Li6TeS2 (P3112) / DFT-HSE06 / net magnetic moment μ 0.00 μB/atom
(H3O)HgF3 (R3c) / r2SCAN+rVV10 / atomic volume 9.5 A^3/atom
Ga2 Pd5 Th1 (#139) / DFT-r2SCAN / net magnetic moment μ 0.00 μB/atom
Mg3Co3(AsO4)4 (P21/c), (100) surface / r2SCAN+U / energy of adsorption Ead of H bound to an anion 0.22 eV
As4 Cu1 Fe3 Mn4 (#129) / DFT-r2SCAN (remark: the magnetic order is undecided) / net magnetic moment μ 0.23 μB/atom
chalcopyrite CuAlS2 (I-42d), (110) surface / RPBE / adsorption energy of atomic hydrogen at the GGA-RPBE level 0.60 eV
Al3 As1 S3 (#31) / r2SCAN+rVV10 / shear modulus 27 GPa / elastic modulus (E) 66 GPa
Tl2Zn3S4 (Ibam) / DFT-r2SCAN / atomic volume 23.0 A^3/atom
YZrAs (P4/nmm), (001) surface / DFT-r2SCAN / work function Φ 2.69 eV
F12 Ni1 V2 (#148) / optB86b-vdW / atomic volume 12.3 A^3/atom
TiMo3Co3NiSi4 (Pm) / DFT-r2SCAN / ρ 7.82 g/cm^3 / E_hull (compound itself excluded from the hull) 15 meV/atom / crystal binding energy relative to isolated atoms 5.44 eV per atom / density of states at the Fermi energy 0.60 per eV per atom
C1 Hf1 In1 N1 O1 Sc3 Sr1 (#63) / DFT-r2SCAN / crystal binding energy relative to isolated atoms 5.75 eV per atom / density of states at the Fermi energy 0.401 per eV per atom